At the PET-OMat-S+D3(BJ) (machine-learned potential) level, C20H10N4S2 (P-1) (at 3 GPa) shows a mean atomic volume of 9.5 Å³ per atom.